rev-vdW-DF2 predicts that the elementary step MoO2Br2* + SiI3* → MoO2Br* + SiBrI3* on Si-terminated tetragonal MoSi2(112) (remark: further bonds break past the saddle) has a TS Mo···Br distance (bond cleavage) of 3.45 angstrom, a Br-Si separation at the saddle point for the nascent bond of 2.93 angstrom, a rigid-slab imaginary frequency at the first-order saddle point, given as a positive number of 72 cm⁻¹, a net Bader charge of the adsorbate at the transition state of -2.33 e and a zero-point energy correction to the forward activation energy of -0.02 eV. rev-vdW-DF2 gives Mo(NH)Br4* → Mo(NH)Br3* + Br* on the Mo/N-terminated β-Mo2N(001) surface a TS Mo···Br distance (bond cleavage) of 3.29 angstrom, a rigid-slab imaginary frequency at the first-order saddle point, given as a positive number of 38 cm⁻¹, a net Bader charge of the adsorbate at the transition state of -1.37 e and a zero-point energy correction to the forward activation energy of -0.01 eV.